According to rev-vdW-DF2//r2SCAN+rVV10, initially bare Si0.5Ge0.5(100), with buckled dimers (p(2×2)), after adsorbing 6.5 HCl per nm² (lateral cell area of 1.23 nm²) (remark: a rebuilt layer, which a real surface needn't reach; one random arrangement of the alloy; r2SCAN+rVV10 missed its lab check on level shifts) has a ΔV_vac relative to the unmodified surface, referenced to the bulk-like potential in the slab interior of 0.42 eV.

According to HSE06//r2SCAN+rVV10, an amorphous HfO2 surface with a starting OH density of 6.7 nm⁻², of which 3.3 nm⁻² has been replaced by chlorine (lateral cell area of 1.20 nm²) (remark: a rebuilt layer, which a real surface needn't reach; one patch of a glass that a learned potential made) has a ΔV_vac relative to the unmodified surface, referenced to the bulk-like potential in the slab interior of 1.42 eV.

At the RPBE//r2SCAN+rVV10 level, initially bare AlN(10-10), after adsorbing 6.5 HCl per nm² (0.93 nm² cell) shows a ΔV_vac relative to the unmodified surface, referenced to the bulk-like potential in the slab interior of 2.19 eV.

At the HSE06//r2SCAN+rVV10 level, (101)-oriented anatase-phase TiO2 with HCl adsorbed on its previously bare surface at an areal density of 5.2 nm⁻² (lateral cell area of 1.16 nm²) shows a ΔV_vac relative to the unmodified surface, referenced to the bulk-like potential in the slab interior of 0.89 eV.